r2SCAN with HSE06 band edges predicts that Cr on Zn's site in orthorhombic ZnGeN2 [Pna21] has a no-phonon line energy for electron trapping by the defect in charge state +2 of 1.98 eV, a structural relaxation energy after a defect of charge +2 captures an electron of 0.62 eV, a mean phonon energy ħω for electron capture at q = +2 of 78 meV, a Huang–Rhys factor (lower bound) for electron capture in the +2 charge state of 7.9, a classical barrier for electron capture by multiphonon emission at a center of charge +2 of 0.75 eV and an Eem (radiative e⁻ capture, initial charge +2) of 1.36 eV.
r2SCAN with HSE06 band edges gives O vacancy in β-HfMo2O8 [C2/c] (site 8f at 0.13 0.46 0.66) (remark: further charges may be stable) an E_ZPL (hole capture, initial charge +1) of 2.43 eV, a relaxation energy E_rel (hole capture, initial charge +1) of 0.95 eV, a mean phonon energy of the q → q + 1 hole-capture transition with q = +1 of 80 meV, a HR factor S, lower limit (h⁺ capture, charge state +1) of 11.9, a classical barrier height Eb for nonradiative h⁺ capture at q = +1 of 0.57 eV and a peak photon energy emitted if hole capture by the +1 charge state is radiative of 1.47 eV.
r2SCAN with HSE06 band edges predicts that N on Al's site in YAl7N8 [Cm] (site 4b at 0.25 0.26 0.51) (remark: further charges may be stable) has an E_ZPL (hole capture, initial charge -1) of 2.47 eV, a relaxation energy E_rel (hole capture, initial charge -1) of 0.47 eV, a mean phonon energy of the q → q + 1 hole-capture transition with q = -1 of 140 meV, a classical barrier height Eb for nonradiative h⁺ capture at q = -1 of 2.09 eV, a peak photon energy emitted if hole capture by the -1 charge state is radiative of 1.99 eV and a FWHM at 300 K of the luminescence from hole capture by a centre of charge -1 of 0.61 eV.
r2SCAN with HSE06 band edges gives fluorine on the oxygen site (F_O) in CrMnK₃O₈ [No. 160] (3a position with (x, y, z) = (0, 0, 0.87)) (remark: further charges may be stable) an E_ZPL (hole capture, initial charge 0) of 0.99 eV, a relaxation energy E_rel (hole capture, initial charge 0) of 0.61 eV, a mean phonon energy of the q → q + 1 hole-capture transition with q = 0 of 69 meV, a HR factor S, lower limit (h⁺ capture, charge state 0) of 8.9 and a classical barrier height Eb for nonradiative h⁺ capture at q = 0 of 0.06 eV.
r2SCAN with HSE06 band edges gives lanthanum on the calcium site (La_Ca) in langasite-type NbAl₃Ca₃Si₂O₁₄ (remark: further charges may be stable) an E_ZPL (hole capture, initial charge 0) of 4.23 eV, a relaxation energy E_rel (hole capture, initial charge 0) of 1.19 eV, a mean phonon energy of the q → q + 1 hole-capture transition with q = 0 of 71 meV, a HR factor S, lower limit (h⁺ capture, charge state 0) of 16.7, a classical barrier height Eb for nonradiative h⁺ capture at q = 0 of 1.94 eV and a peak photon energy emitted if hole capture by the 0 charge state is radiative of 3.04 eV.
r2SCAN with HSE06 band edges predicts that P vacancy in Mg2SnSiP4 [I-4] has an E_ZPL (hole capture, initial charge 0) of 1.21 eV, a relaxation energy E_rel (hole capture, initial charge 0) of 0.33 eV, a mean phonon energy of the q → q + 1 hole-capture transition with q = 0 of 28 meV, a HR factor S, lower limit (h⁺ capture, charge state 0) of 12.1, a classical barrier height Eb for nonradiative h⁺ capture at q = 0 of 0.58 eV and a peak photon energy emitted if hole capture by the 0 charge state is radiative of 0.88 eV.
r2SCAN+rVV10 with HSE06 band edges predicts that interstitial Tl in TlNdS2 [R-3m] (remark: further charges may be stable) has an E_ZPL (hole capture, initial charge 0) of 1.41 eV, a relaxation energy E_rel (hole capture, initial charge 0) of 0.46 eV, a mean phonon energy of the q → q + 1 hole-capture transition with q = 0 of 14 meV, a classical barrier height Eb for nonradiative h⁺ capture at q = 0 of 0.49 eV, a peak photon energy emitted if hole capture by the 0 charge state is radiative of 0.95 eV and a FWHM at 300 K of the luminescence from hole capture by a centre of charge 0 of 0.37 eV.
r2SCAN+rVV10 with HSE06 band edges predicts that fluorine on the tellurium site (F_Te) in Zn₂MgTe₃ [No. 9] (4a position with (x, y, z) = (0.37, 0.41, 0.11)) has a no-phonon line energy for electron trapping by the defect in charge state 0 of 1.55 eV, a structural relaxation energy after a defect of charge 0 captures an electron of 1.54 eV, a mean phonon energy ħω for electron capture at q = 0 of 11 meV, a Huang–Rhys factor (lower bound) for electron capture in the 0 charge state of 140.6 and a classical barrier for electron capture by multiphonon emission at a center of charge 0 of 0.00 eV.